formula & space group & theory & result \\
\hline
InCoF$_{7}$ & C222$_{1}$ & r2SCAN+U+rVV10 & V/N 12.1 Å3/atom \\
CuMgO2 & I41/amd, tetragonal & r2SCAN & bulk elastic modulus 155 GPa \\
Mn5Pd2Au & P4/mmm & r2SCAN & heat of formation -0.35 eV per atom \\
NaLi$_{4}$Sc$_{6}$Cr$_{3}$O$_{36}$C$_{10}$ & P1 & r2SCAN & heat of formation -2.32 eV per atom \\
NiLaB & P2$_{1}$/c & r2SCAN & net magnetic moment μ 0.00 Bohr magnetons per atom \\
Bi$_{2}$AcNa$_{3}$Se$_{4}$S$_{2}$ & C2/m & r2SCAN & V/N 27.1 Å3/atom \\
TlLiBr$_{4}$ & I$\bar{4}$ & DD-r2SCANH with spin-orbit coupling & calculated bandgap energy 3.69 eV \\
Pd$_{5}$Co$_{4}$ & I4/mmm & r2SCAN & bulk elastic modulus 181 GPa \\